Computed values

formula  space group  case  experiment  functional  result
RbAuC2N2  R-3, no. 148  (0001) plane strained biaxially by +0.8%  -  HSE06@PBE  calculated band gap E_g 4.3 eV
La2NiIn5Ga5  I-4m2, no. 119  -  -  r²SCAN  electronic DOS in a window of about ±0.4 eV centered on the Fermi energy 0.302 states/eV per atom
HfZr2GeO8  Imm2, no. 44  -  -  HSE  calculated band gap E_g 3.7 eV
SiO2  Cm  -  SiO2 (phase not stated): formation enthalpy -910.9 kJ/mol, or -3.147 eV/atom (298.15 K, solid)  MACE-MPA-0 (machine-learned potential)  heat of formation -3.0 eV atom⁻¹